Simulation summary

[r²SCAN] hexagonal ScMn6GaGe5 [P-6m2]: D(E) averaged from about 0.4 eV below to about 0.4 eV above E_F = 0.458 states/eV per atom, spin polarization near the Fermi level = -28.80 %, maximum spin magnetic moment on a single atom = 2.500 μB
[HSE06] rhombohedral Mg2IrCuO6 [R3], neutral Cu vacancy defect, supercell of 40 atoms: D(E) averaged from about 0.4 eV below to about 0.4 eV above E_F = 0.348 states/eV per atom
[r2SCAN+rVV10] tetragonal Ti3IrO [I4/mcm], Fe replacing Ir, 1 in every 8 substituted: D(E) averaged from about 0.4 eV below to about 0.4 eV above E_F = 0.676 states/eV per atom
[MGGAC] rhombohedral LaYGeSe [R3m]: D(E) averaged from about 0.4 eV below to about 0.4 eV above E_F = 0.227 states/eV per atom
[LDA] orthorhombic Cu3Al [Immm]: D(E) averaged from about 0.4 eV below to about 0.4 eV above E_F = 0.266 states/eV per atom
[optPBE-vdW] tetragonal MnFeNi6 [P4/mmm], neutral Ni vacancy defect (next to 4 Mn and 8 Ni), supercell of 32 atoms: D(E) averaged from about 0.4 eV below to about 0.4 eV above E_F = 0.898 states/eV per atom, spin polarization near the Fermi level = -17.43 %, net magnetic moment of the simulation cell (spin only) = 38.07 μB, maximum spin magnetic moment on a single atom = 3.335 μB
[HSE06] L12 Fe3Pt [Pm-3m], Cu substituting for Fe, 1 in 24 (remark: doubtful: the cell isn't fully relaxed): D(E) averaged from about 0.4 eV below to about 0.4 eV above E_F = 0.396 states/eV per atom, spin polarization near the Fermi level = -52.49 %, net magnetic moment of the simulation cell (spin only) = 75.54 μB, maximum spin magnetic moment on a single atom = 3.463 μB
[HSE12s] TaW4Mo3 [Pmmm]: D(E) averaged from about 0.4 eV below to about 0.4 eV above E_F = 0.342 states/eV per atom
[GGA-PBEsol] USb [Pm-3m], Bi substituting for Sb, 1 in 16: D(E) averaged from about 0.4 eV below to about 0.4 eV above E_F = 2.489 states/eV per atom, spin polarization near the Fermi level = 77.38 %, net magnetic moment of the simulation cell (spin only) = 44.92 μB, maximum spin magnetic moment on a single atom = 2.360 μB
[rev-vdW-DF2] HfTiSe3Te [P3m1], Sb substituting for Te, 1 in 4: D(E) averaged from about 0.4 eV below to about 0.4 eV above E_F = 0.423 states/eV per atom
[WC] monoclinic Fe2AlCd11 [Cm]: D(E) averaged from about 0.4 eV below to about 0.4 eV above E_F = 0.575 states/eV per atom, spin polarization near the Fermi level = -47.57 %, maximum spin magnetic moment on a single atom = 2.483 μB
[TM] tetragonal Mg12AuIn3 [P4/mmm], Pb replacing In (site 1 of 2), 1 in every 6 substituted: D(E) averaged from about 0.4 eV below to about 0.4 eV above E_F = 0.419 states/eV per atom